Calculated properties

[DFT (PBEsol)] trigonal ordered Cd0.5Mg0.5S0.5Se0.5 (space group #156): lowest Γ-point phonon frequency excluding acoustic modes (imaginary reported as negative) = 25.66 cm⁻¹, average high-frequency dielectric constant = 5.438, n_avg (long-wavelength limit, mean over directions) = 2.332, birefringence (ne − no) = 0.011
[MACE-MPA-0 (machine-learned potential)] AuPt2Zn (space group I-4m2), -3% biaxial strain in the (001) plane, other dimensions held: lowest Γ-point phonon frequency excluding acoustic modes (imaginary reported as negative) = 87.18 cm⁻¹
[DFT (PBEsol)] Au3Zn2 (space group Immm), on the lattice of Au3Cu2: lowest Γ-point phonon frequency excluding acoustic modes (imaginary reported as negative) = 64.66 cm⁻¹
[PET-MAD-S 1.6 (machine-learned potential)] Rb2MgZnF6 (space group Fm-3m): lowest Γ-point phonon frequency excluding acoustic modes (imaginary reported as negative) = 115.9 cm⁻¹, lattice thermal conductivity at 300 K, averaged over x, y and z = 3.847 W/mK, mean phonon thermal conductivity κph at 300 K, excluding phonon-isotope scattering = 3.874 W/mK
[PET-OMat-S (machine-learned potential)] MgHg3SeTe3 (space group R3m), +0.8% biaxial strain in the (0001) plane: lowest Γ-point phonon frequency excluding acoustic modes (imaginary reported as negative) = 17.37 cm⁻¹
[DFT (PBEsol)] cubic BAs, +2% biaxial strain in (110), no Poisson relaxation: lowest Γ-point phonon frequency excluding acoustic modes (imaginary reported as negative) = 654.5 cm⁻¹
[DFT (PBEsol)] Hf3NbC4 (space group Pm-3m): lowest Γ-point phonon frequency excluding acoustic modes (imaginary reported as negative) = 159.7 cm⁻¹, dimensionless electron–phonon coupling λel-ph = 0.419, electron MFP at 300 K = 9.108 nm
[HSE06 hybrid DFT] tetragonal Nb3Au2 (space group #139), ε_biax = +2.4% in the (001) plane: lowest Γ-point phonon frequency excluding acoustic modes (imaginary reported as negative) = 91.86 cm⁻¹
[MACE-MPA-0 (machine-learned potential)] rhombohedral ordered Mg0.2Cd0.8S0.6Te0.4 (space group #160): lowest Γ-point phonon frequency excluding acoustic modes (imaginary reported as negative) = 23.29 cm⁻¹
[DFT (PBEsol)] tetragonal LiCa2SbO (space group #123): lowest Γ-point phonon frequency excluding acoustic modes (imaginary reported as negative) = 116.2 cm⁻¹, lattice thermal conductivity at 300 K, averaged over x, y and z = 3.734 W/mK, κL (⊥ c, 300 K) = 4.099 W/mK, lattice thermal conductivity parallel to c (300 K) = 3.006 W/mK, mean phonon thermal conductivity κph at 300 K, excluding phonon-isotope scattering = 3.766 W/mK
[r2SCAN meta-GGA] monoclinic ordered Mg2Ta0.5Nb0.5N3 (space group #8), ε_biax = +2.4% in the (100) plane: lowest Γ-point phonon frequency excluding acoustic modes (imaginary reported as negative) = 152.2 cm⁻¹, average high-frequency dielectric constant = 5.065, n_avg (long-wavelength limit, mean over directions) = 2.251
[PET-OMAD-S+D3(BJ) (machine-learned potential)] rhombohedral ordered Zr0.75Ti0.25S2 (space group #166): lowest Γ-point phonon frequency excluding acoustic modes (imaginary reported as negative) = 61.76 cm⁻¹
[r2SCAN meta-GGA] rhombohedral CsZn2BO3Cl2 (space group #155): lowest Γ-point phonon frequency excluding acoustic modes (imaginary reported as negative) = 34.55 cm⁻¹
[r2SCAN meta-GGA] tetragonal YSn2N3 (space group #139): lowest Γ-point phonon frequency excluding acoustic modes (imaginary reported as negative) = -152.5 cm⁻¹
[PET-MAD-S 1.6 (machine-learned potential)] orthorhombic MgLi2SiSe4 (space group #31): lowest Γ-point phonon frequency excluding acoustic modes (imaginary reported as negative) = 49.86 cm⁻¹
[DFT (PBEsol)] cubic Sr3ZnN (space group #221): lowest Γ-point phonon frequency excluding acoustic modes (imaginary reported as negative) = 70.02 cm⁻¹
[HSE03] orthorhombic ScNi4Pb (space group #65): lowest Γ-point phonon frequency excluding acoustic modes (imaginary reported as negative) = -43.23 cm⁻¹
[MACE-MPA-0 (machine-learned potential)] tetragonal CaFeO2 (space group #123), cell parameters taken from CaCuO2: lowest Γ-point phonon frequency excluding acoustic modes (imaginary reported as negative) = -42.04 cm⁻¹
[DFT (PBEsol)] rhombohedral SrZnC2O6 (space group #148), ε_biax = +1.5% in the (10-10) plane: lowest Γ-point phonon frequency excluding acoustic modes (imaginary reported as negative) = 86.27 cm⁻¹, average high-frequency dielectric constant = 3.038, n_avg (long-wavelength limit, mean over directions) = 1.743
[r2SCAN+rVV10] trigonal Ga2GeSb2Te7 (space group #164): lowest Γ-point phonon frequency excluding acoustic modes (imaginary reported as negative) = -64.74 cm⁻¹
[DFT (PBEsol)] hexagonal SrCuBi (space group #187): lowest Γ-point phonon frequency excluding acoustic modes (imaginary reported as negative) = 60.07 cm⁻¹
[HSEsol] cubic Co3NiFe4 (space group #229): lowest Γ-point phonon frequency excluding acoustic modes (imaginary reported as negative) = 175.5 cm⁻¹
[MACE-MPA-0 (machine-learned potential)] tetragonal Li2BaTiO4 (space group #121): lowest Γ-point phonon frequency excluding acoustic modes (imaginary reported as negative) = 137.2 cm⁻¹
[PET-OMat-S (machine-learned potential)] tetragonal TiNb2Ga (space group #123): lowest Γ-point phonon frequency excluding acoustic modes (imaginary reported as negative) = 150.5 cm⁻¹
[rVV10] rhombohedral SrBi2O4 (space group #166): lowest Γ-point phonon frequency excluding acoustic modes (imaginary reported as negative) = 40.56 cm⁻¹
[PET-OMat-S (machine-learned potential)] tetragonal ordered Mg1.5Zn0.5In (space group #123) (remark: doubtful: it relaxed to a cell whose proportions differ from the given one's by over 8%): lowest Γ-point phonon frequency excluding acoustic modes (imaginary reported as negative) = 46.23 cm⁻¹
[MACE-MPA-0 (machine-learned potential)] hexagonal Mg3ZnNi2In3 (space group #189): lowest Γ-point phonon frequency excluding acoustic modes (imaginary reported as negative) = 54.46 cm⁻¹
[HSE06 hybrid DFT] TiAu4 (space group I4/m): lowest Γ-point phonon frequency excluding acoustic modes (imaginary reported as negative) = 68.16 cm⁻¹
[r2SCAN meta-GGA] stannite Cu2CdSnS4 (space group #121), pressurized to 6 GPa: lowest Γ-point phonon frequency excluding acoustic modes (imaginary reported as negative) = 49.30 cm⁻¹
[EAM (force field)] monoclinic PtAu5 (space group #12): lowest Γ-point phonon frequency excluding acoustic modes (imaginary reported as negative) = 45.74 cm⁻¹
[DFT (PBEsol)] rhombohedral Hf2WAl3 (space group #166), +1.5% strain applied along the [0001] axis: lowest Γ-point phonon frequency excluding acoustic modes (imaginary reported as negative) = 98.60 cm⁻¹
[PET-MAD-S 1.6 (machine-learned potential)] trigonal SrZrF6 (space group #149): lowest Γ-point phonon frequency excluding acoustic modes (imaginary reported as negative) = 65.13 cm⁻¹